According to HSE06, antiperovskite Ca3SnO (Pm-3m) has a calculated band gap of 0.38 eV.